delta-GaSe in P63mc, +1% uniaxial strain along [11-20], other dimensions held | rev-vdW-DF2 | electron effective mass m* 0.09 m₀; vs observed: unstrained GaSe (phase not stated): electron mass = 0.5 m_e (in the basal plane)
scandium tantalate (ScTaO₄) in P2₁, #4 | GGA-PBE | electron effective mass m* 2.28 m₀
ordered W₀.₅Mo₀.₅SeTe in P6̄m2, #187 | SCAN | electron effective mass m* 0.66 m₀
ordered SnS₀.₅Se₀.₅, two-dimensional crystal, on the lattice of Ge2SSe | GGA-PBEsol | electron effective mass m* 1.60 m₀